DFT results

Fe2Ir2Al (space group I4/mmm, no. 139) / DFT-r2SCAN / self-consistent r2SCAN anisotropy field 23.2 T / self-consistent r2SCAN magnetic hardness parameter 2.99 / theoretical maximum BH product from self-consistent r2SCAN calculations 332 kJ/m³ / r²SCAN-calculated μ_0M_s 1.29 T
YCo2 (space group I41/amd) / DFT-r2SCAN / self-consistent r2SCAN anisotropy field 2.7 T / self-consistent r2SCAN magnetic hardness parameter 1.66 / theoretical maximum BH product from self-consistent r2SCAN calculations 48 kJ/m³ / r²SCAN-calculated μ_0M_s 0.49 T
LiMnTe2 (space group P-3m1) / DFT-r2SCAN / self-consistent r2SCAN anisotropy field -9.0 T / self-consistent r2SCAN magnetic hardness parameter 0.00 / theoretical maximum BH product from self-consistent r2SCAN calculations 0 kJ/m³ / r²SCAN-calculated μ_0M_s 0.49 T
FeNiPt2 (space group I4/mmm, no. 139) / DFT-r2SCAN / self-consistent r2SCAN anisotropy field 6.5 T / self-consistent r2SCAN magnetic hardness parameter 1.75 / theoretical maximum BH product from self-consistent r2SCAN calculations 224 kJ/m³ / r²SCAN-calculated μ_0M_s 1.06 T